Computed values

## Ir4La3P4 (space group Immm), neutral nitrogen in an interstitial position, 33-atom cell, from the pure elements
r²SCAN+SOC results
remark: doubtful: it includes the strain energy of another functional's geometry
defect formation energy: 0.42 eV

## CaI6Th (space group C2/m), 2D sheet, 1 layer
MACE-MPA-0+D3(BJ) (machine-learned potential) results
energy of formation: -1.62 eV per atom